Calculated properties

Cs3SbSe3 [P213] by r2SCAN+rVV10 -> shear modulus 6 GPa, Young's modulus 15 GPa